First-principles data

Within DFT (r2SCAN), monoclinic ordered Sn0.5Ge0.5 [C2/m, monoclinic] (+1.6% biaxial strain in the (001) plane) is found to have a DOS near E_F (about ±0.2 eV) of 0.022 states/eV per atom, an E(ε) − E(0) of 4.494 meV per atom and a mean biaxial stress (tension positive) of 1.637 GPa. rhombohedral CuN2 [R-3m, rhombohedral] was studied in DFT (LDA), where its cell volume per atom equals 9 A^3/atom. monoclinic SnSi6CGe6 [Cm, monoclinic] was studied in PET-OMAD-S (machine-learned potential) (remark: without LO-TO splitting), where its highest optical phonon frequency at Γ equals 679 1/cm. tetragonal NbRu5CuAl5 [I-4m2, tetragonal] was studied in SevenNet-l3i5 (machine-learned potential), where its elastic stiffness constant C44 equals 63.66 GPa, its Poisson's ratio (Hill) equals 0.353, its longitudinal sound velocity v_l (polycrystalline) equals 5.909 km s⁻¹, its polycrystalline transverse sound velocity equals 2.819 km s⁻¹ and its Debye temperature from elastic wave velocities equals 390.7 K. hexagonal InNi5 [P-62m, hexagonal] was studied in MACE-MPA-0 (machine-learned potential), where its lowest optical phonon frequency at Γ (imaginary shown as negative) equals 122.0 1/cm. A two-dimensional (2D) nanosheet of neptunium triiodide was studied in DFT-PBEsol, where its largest local magnetic moment (spin contribution) equals 3.801 μB. hexagonal Y3CoGaS7 [P63, hexagonal] (spins alternating (0001) planes) was studied in DFT-PBEsol, where its cell volume per atom equals 19 A^3/atom. Within DFT (r2SCAN), orthorhombic V2WC2 [Cmc21, orthorhombic] is found to have a cell volume per atom of 10 A^3/atom. Co6PtPd [Fm-3m] was studied in AM05, where its total magnetic moment per atom equals 1.3 Bohr magnetons per atom. tetragonal Co4Pt5Cu [P4/mmm, tetragonal] (+1% biaxial strain in the (001) plane) was studied in GAM, where its total magnetic moment per atom equals 1.0 Bohr magnetons per atom. trigonal Hf2Sn3Te10 [P-3m1, trigonal] was studied in HSE06+D3(BJ), where its DOS near E_F (about ±0.4 eV) equals 0.188 states/eV per atom. tetragonal CsIF [I4/mmm, tetragonal] was studied in DFT-PBEsol, where its static dielectric constant κ equals 11.